Crystal	Symmetry	System	Theory	Volume [Å³/atom]
Cu2InGaS4	I-4	+1.5% uniaxial strain along [110]	DFT-HSE06	20.3
Te2Se	P63mc	-	HSE06+D3(BJ)	27.9